Computed values

With optB88-vdW//rev-vdW-DF2, we obtain for cyclo[CH(SiH)CHCHCHCH]* → (Cp)* + SiH* on the Si/Ti-terminated C54-TiSi2(131) surface (axes a < b < c) (remark: not checked against measurements) a reaction energy (each species adsorbed separately) of -1.07 eV.
With r2SCAN+rVV10//rev-vdW-DF2, we obtain for the reaction Al(dmap)* → Al* + dmap* on Al/Cu-terminated η2-CuAl(001) (axes b < c < a) (dmap: 1-dimethylamino-2-propoxide) (remark: this method puts whole depositions too far uphill) a reaction energy (each species adsorbed separately) of 0.56 eV.
With rev-vdW-DF2, we obtain for the reaction MoOI2* → MoI2* + O* on Mo/Si-terminated tetragonal MoSi2(110) (remark: this method puts whole depositions too far uphill) a reaction energy (each species adsorbed separately) of 0.46 eV.
Calculations on the reaction H2(g) + Cl* → H* + HCl(g) (exchange with a surface group; the molecule's H atom bonds to the surface group's Cl atom, and the rest of the molecule stays on the surface) at a surface In atom on otherwise clean InP(111)A (2×2) (neighbouring P capped by H, 1.80 nm² simulation cell) with ωB97M-V//r2SCAN+rVV10 (remark: not checked against measurements) yield a reaction energy (from the separated reactants to the separated products) of 1.27 eV.